{"formula": "RbPrSe2 (0001) grown on InP (111)B", "xc": "r²SCAN+rVV10 with HSE06 band edges", "remark": "4f levels left out", "valence offset (film less substrate) [eV]": -0.376, "conduction offset (film less substrate) [eV]": 0.757}
{"formula": "P4bm Ba2TiSi2O8(110) on I-42d CuGaS2(101)", "xc": "r²SCAN+rVV10 with HSE06 band edges", "valence offset (film less substrate) [eV]": -2.94, "conduction offset (film less substrate) [eV]": 0.743}